Simulation summary

formula, space group, system, method, result, lab value
Ba3Sn2, "P43212, No. 96", -0.5% uniaxial strain along [001], PBE0@PBE, "computed direct gap Eg,dir 1.616 eV", -
MgO, P42/mnm, on the lattice of ZnO, PET-OMat-S (machine-learned potential), K0 102 GPa, "unstrained MgO (Fm-3m): bulk modulus = 159.9 GPa (isothermal, acoustic)"